compound; symmetry; system; functional; remark; result
bare Au(111); -; ordered monolayer of the phosphonic acid C12H27O3P (R-PO(OH)2 → RPO3* + H2, R = dodecyl), 3.43 molecules per nm², 1 per cell; optB88-vdW on rev-vdW-DF2 geometries; "this kind of calculation missed its lab check; such changes were mostly too negative; noisy by about 0.05 eV; without the herringbone reconstruction"; work function shift ΔΦ on coating -0.02 eV
clean surface of InGaZnO4 in the amorphous phase; -; "surface O atom (bonded to Ga, Zn and In, and to Zr of the adsorbate; 1.7 Å below the adsorbate-free surface's top heavy atom) beside intact adsorbed Zr(NMe2)4, coverage 0.86 per nm²"; r²SCAN on r²SCAN+rVV10 geometries; "one small patch, and a learned potential made the glass; partly dissociated, with a bond stretched by over 18%"; "ground-state q_Bader(O) -1.33 e; atoms-in-molecules (AIM) charge on O with the core vacancy present and its charge counted -0.83 e"
Cu substituting for Si at the coincidence interface of tetragonal MoSi2(110) with Ti-terminated TiN(111); -; one solute atom per 0.71 nm², matched at 4:9 surface cells, rotated by 0.1°, TiN strained by 0.9% and 0.6%; r2SCAN; "not checked against measurements; an idealized interface, with no sites tried inside the TiN; the conductor would break within itself first"; free-surface segregation energy E_seg^FS (solute on the TiN fracture surface, referenced to a substitutional site in bulk MoSi2, negative if bound) -0.31 eV
gaseous CoCl(CO); -; name: carbonylchlorocobalt; binary-encounter-Bethe (BEB) theory on Hartree-Fock orbitals with an ωB97M-V threshold; "not checked against measurements; Hartree-Fock's electronic state may differ from DFT's"; "electron-impact total ionization cross section (TICS) at 10 eV 0.0445 Å²; electron-impact total ionization cross section (TICS) at 12 eV 0.169 Å²; electron-impact total ionization cross section (TICS) at 15 eV 0.988 Å²; electron-impact total ionization cross section (TICS) at 20 eV 2.61 Å²; electron-impact total ionization cross section (TICS) at 30 eV 5.18 Å²; electron-impact total ionization cross section (TICS) at 50 eV 7.52 Å²"
gas-phase dissociation SiCl(OH)3⁻ (in loosely held pieces) → SiCl(OH)2 + OH⁻; -; -; ωB97M-V//ωB97X-D3(BJ); "not checked against measurements; the ion is at best metastable"; fragmentation energy at 0 K 3.77 eV
4H-silicon carbide; -; O–P complex (O_C–P_C), 4H polytype, charge +1, on the C site with 4 Si at 1.89 Å; r2SCAN; -; "Bader atomic charge at a single Si site (distance to defect centre: 1.8 Å) 1.87 e; mean QTAIM charge q(Si) of 2 atoms 2.3 Å from the centre of the defect 2.85 e; mean QTAIM charge q(C) of 2 atoms 2.5 Å from the centre of the defect -2.75 e; mean QTAIM charge q(Si) of 2 atoms 2.5 Å from the centre of the defect 2.67 e; Bader atomic charge at a single Si site (distance to defect centre: 3.0 Å) 2.75 e; Bader atomic charge at a single C site (distance to defect centre: 3.0 Å) -2.73 e"
MoO2Cl2 adsorbed at the bare (100) face of cubic TaN, distorted; -; coverage 0.65 per nm², intact; vdW-DF2; "the thin slab distorts; the surface is metastable, as it has a lower form"; shortest bond from adsorbate Mo to surface Ta 2.60 Å
molybdenum; Im-3m; Cu substitutional; r2SCAN; not checked against measurements; dissolution energy of Cu, referenced to bulk Cu 1.16 eV
IrF adsorbed on Ir(211) precovered with 7.3 CO per nm²; -; 1.09 nm² cell; rev-vdW-DF2; "the layer rearranges into a higher form than its reference, and a lower one may exist; the layer has a lower arrangement that the search missed"; "shortest iridium-iridium bond from adsorbate to surface 2.57 Å; Ir–F bond distance in the adsorbate 1.89 Å"
wurtzite gallium nitride; P6_3mc; Rh interstitial, net spin 0 μB at charge +3 and 1 μB at charge +2; DD-r²SCAN; such values missed their lab check; "vertical emission energy for radiative electron capture at charge state +3 1.75 eV; vertical absorption energy for exciting an electron from the defect at charge +2 to the conduction band 3.41 eV; photon energy of vertical emission on hole capture at charge +2, if radiative 0.28 eV; E_opt (vertical), hole photoionization to the valence band from charge +3 1.94 eV"
OH neutral loss (WF(OH)⁻ → WF⁻, gas phase); -; -; ωB97M-V//ωB97X-D3(BJ); not checked against measurements; fragmentation energy at 0 K 4.94 eV
atomic Br overlayer on the Hf-N co-terminated (100) face of HfN; -; 1.03 nm² cell; rev-vdW-DF2; the program warned about an electronic state; "work function Φ at 1.0 nm⁻² 3.67 eV; adsorbate Bader charge, averaged over the adlayer, at 1.0 adsorbates/nm² -0.70 e; work function Φ at 1.9 nm⁻² 4.41 eV; adsorbate Bader charge, averaged over the adlayer, at 1.9 adsorbates/nm² -0.68 e; work function Φ at 3.9 nm⁻² 5.17 eV; adsorbate Bader charge, averaged over the adlayer, at 3.9 adsorbates/nm² -0.60 e"
initially clean rutile TiO2(110) with 7.8 O atoms per nm² each replaced by 2 F atoms; -; 1.15 nm² cell; r²SCAN+rVV10; "a rebuilt layer, which a real surface needn't reach; sensitive to the slab's thickness"; "mean atoms-in-molecules (AIM) charge by Bader partitioning for added F with Ti coordination number 2 -0.70 e; mean length of the F-Ti bonds formed by added F with Ti coordination number 2 1.994 Å"
bare β-Ga2O3(010); -; reaction GaCl3(py)2* + 3 H* (on O) → Ga vacancy holding 3 H + GaCl3(py)2(g) (py = pyridine) at a top Ga atom (originally bonded to 3 O), 1.37 nm² cell; r²SCAN+rVV10; "not checked against measurements; a state may be metastable; crowded by its periodic images; the surface is metastable, as it has a lower form"; energy cost of releasing the etch product from the surface into the gas phase 3.12 eV
bare (110) face of RuAl; -; "surface Al atom (bonded to 6 Ru and 3 Al, and to Cl of the adsorbate; level with the adsorbate-free surface's top heavy atom) beside reacted SiCl4 (split into Cl2Si (on Ru) and 2 × Cl (on Al and Ru)), coverage 1.00 per nm²"; PBEsol ΔSCF on r²SCAN+rVV10 geometries; "its lab check passed, but had no case like this; other products may be lower"; EB(Al 2p3/2) − EB(substrate Al 2p3/2) 0.72 eV
non-crystalline Si2N2O with functional groups at areal densities of 1.7 nm⁻² (NH2), 3.4 nm⁻² (OH) and 3.4 nm⁻² (NH); -; etch step (*NH)2(*O)Si(OH) + HF(g) + H2O(g) → (*NH)(*O)SiF(OH) + *NH2 + H2O(g) (HF breaking the Si-N back bond, with H2O as the proton's relay), at the Si that starts bonded to O at 1.62, O at 1.66, N at 1.70 and N at 1.73 Å, whose 1.73 Å bond breaks, 1.18 nm² cell; HSE06-D3(BJ)//r²SCAN+rVV10; "one patch of a glass that a learned potential made; one site of one small amorphous model; the surface is metastable, as it has a lower form"; "theoretical gap between the highest occupied and lowest unoccupied levels of the thin slab before reaction, including surface states 5.19 eV; vacuum-referenced highest occupied eigenvalue of the slab prior to the step -6.25 eV; lowest unoccupied orbital energy of the initial slab on the absolute vacuum scale -1.06 eV"
H at an O vacancy site in amorphous In Ga oxide with In and Ga in the atomic ratio 2:1; -; mean over 3 sites with 2 In + 2 Ga around the site; HSE06; "a learned potential made the glass; not checked against measurements; leaves out levels buried in the valence band; some of its traps are shallow in r2SCAN, and may ionise in a larger cell"; filled KS defect level referenced to the conduction-band minimum, charge -1 -0.81 eV
polar o-phase (Pca21) Hf0.75Zr0.25O2 containing uncompensated O vacancies at a site concentration of 3.12%; -; stress-free, one quasi-random Hf24Zr8O62 cell, single domain, axis 1 the long one and 3 along the polarization as counted from fluorite; PBEsol; not checked against measurements; "elastic constant C11 377 GPa; elastic constant C22 377 GPa; elastic constant C33 349 GPa; elastic constant C23 123 GPa; elastic constant C13 115 GPa; elastic constant C12 152 GPa"
LaAlO3 crystallized in a perovskite lattice; -; (001) film at -2% biaxial strain, space group I4/mcm, pseudocubic axes a ≤ b; LDA; not checked against measurements; "unit cell parameter a 3.673 Å; b lattice parameter 3.673 Å; unit-cell edge length c 3.819 Å; volume per formula unit 51.53 Å³; average cation–anion–cation bond angle between linked octahedra 170.6 degrees"
otherwise H-saturated Si(110); -; reaction Ge2H6(g) → Ge2H5* + H* (dissociative adsorption) at two bonded surface atoms (bare Si and bare Si), 1.25 nm² cell; RPBE//r²SCAN+rVV10; "not checked against measurements; other bonds change too; the product isn't quite the equation's"; energy change on going from the separated reactants to the product -0.64 eV
dissociative electron capture by gaseous RhF(CO)2 to give Rh(CO)2 + F⁻; -; -; PBE0-D3(BJ)//ωB97X-D3(BJ); not checked against measurements; thermochemical threshold Eth(0 K) 1.08 eV
an antiparallel bilayer of SnS2 sliding from AbC AcB to AbC BaC stacking; -; under a vertical pressure of 1 GPa, sites lettered from the bottom, anions in capitals; LDA; not checked against measurements; "2D elastic coefficient C11 for an individual layer 77.5 N/m; 2D elastic coefficient C12 for an individual layer 18.6 N/m"
dissociation of adsorbed CNH2 into adsorbed CNH and an adsorbed H atom on Si-terminated MnP-type RhSi(011) (axes b < a < c); -; -; r²SCAN+rVV10//rev-vdW-DF2; not checked against measurements; energy change of the surface reaction, each species adsorbed on its own 0.01 eV
gaseous NiS⁻; -; doublet, anion of: nickel monosulfide; ωB97X-D3(BJ); a ground state's spin is unsure; "Hirshfeld charge on Ni -0.23 e; Hirshfeld charge on S -0.77 e; Hirshfeld spin population on the Ni atom 1.00; Hirshfeld spin population on the S atom 0.00"
aq. reaction producing NH3 + GaF(OH)2(H2O) from HF + Ga(OH)2(NH2)(H2O); -; undissociated molecules at 1 mol/L in pure water, no explicit solvent; r²SCAN-D4/SMD//B3LYP-D4; "checked against only a few measurements; the continuum hydrates HF too weakly"; G(products) − G(reactants) at 25 °C -1.8 kJ mol⁻¹
single gas-phase pair of neutral Co and Sr atoms; -; lowest electronic state found, positive if the Sr end is positive; scalar-relativistic r²SCAN; -; "dipole moment μ at an interatomic distance of 0.6 Å 0.08 D; dipole moment μ at an interatomic distance of 0.7 Å 0.46 D; dipole moment μ at an interatomic distance of 0.8 Å 0.37 D; dipole moment μ at an interatomic distance of 0.9 Å 1.72 D; dipole moment μ at an interatomic distance of 1 Å 2.80 D; dipole moment μ at an interatomic distance of 1.1 Å 3.49 D"
amorphous SiO2 with 4.1 OH/nm²; -; reaction O-H* + SiH2(NEt2)2 → O-SiH2(NEt2)* + HNEt2 (first ligand exchange), 1.45 nm² cell; r²SCAN+rVV10; one patch of a glass that a learned potential made; "new Si-O bond length in the product 1.68 Å; new H-O bond length in the product 0.97 Å"
W(110) with 5.3×10¹⁴ Cl/cm² on its terrace; -; etch step *WOCl + *Cl → WOCl2(g) (the W is an adatom, and takes Cl from the terrace), 1.13 nm² cell; rev-vdW-DF2//r²SCAN+rVV10; not checked against measurements; "activation energy barrier 0.90 eV; reverse barrier height referenced to the adsorbed products 0.19 eV"
monoclinic HfO2; P21/c; interstitial N, charge 0, spin 1/2, about C1 symmetry, nucleus: O with 3 Hf at 2.04 to 2.10 Å, 3.7 Å from the atom with the most spin; r²SCAN on HSE06 geometries; in a test radical the isotropic part was over 25% off the all-electron value; "¹⁷O hyperfine coupling (Axx + Ayy + Azz)/3 -2.35 MHz; ¹⁷O anisotropic hfi parameter (A∥ − a)/2 -1.33 MHz"
a 2-atom Pd cluster on bare α-Al2O3(0001); -; lowest flat-lying form; r²SCAN+rVV10; the flat form isn't level; "minimum Pd–Pd distance within the cluster 2.53 Å; distance to the nearest surface O atom 2.09 Å; cluster charge by Bader (QTAIM) partitioning -0.18 e; sum of the Hirshfeld spin moments of the cluster atoms 0.1 μ_B; E_adh (vs. isolated cluster at its as-adsorbed geometry, positive if bound) 2.83 eV"
w-aluminum nitride; -; As interstitial, charge -1, no free-carrier scattering, 1e20 defects/cm³; r²SCAN + T-matrix and Boltzmann transport; "this method missed its lab check on dopants that give free carriers; the defect's scattering is probably a little low; rough, as an atom is too loosely held to be harmonic"; "avg. phonon-defect relaxation rate 1/τ_def (f = 2 THz) 340 ns⁻¹; avg. phonon-defect relaxation rate 1/τ_def (f = 3 THz) 130 ns⁻¹; avg. phonon-defect relaxation rate 1/τ_def (f = 4 THz) 250 ns⁻¹; avg. phonon-defect relaxation rate 1/τ_def (f = 6 THz) 200 ns⁻¹; avg. phonon-defect relaxation rate 1/τ_def (f = 8 THz) 190 ns⁻¹; avg. phonon-defect relaxation rate 1/τ_def (f = 12 THz) 210 ns⁻¹"
the reaction cyclo[CCH(O)CH2CH2CCHCH2CH]* + O* → cyclo[CCH(O)CH2CH2CCHCHCH]* + OH* on Rh(111); -; -; harmonic transition-state theory on optB88-vdW//rev-vdW-DF2; the same calculation in rev-vdW-DF2 missed its lab check on barriers; "log10 k_fwd (s⁻¹ per site, unit coverages) at 200 °C 0.0; log10 k_fwd (s⁻¹ per site, unit coverages) at 300 °C 2.3; log10 k_fwd (s⁻¹ per site, unit coverages) at 400 °C 4.0; log10 of the reverse rate constant in s⁻¹ at 300 °C, per site at unit coverages -1.2"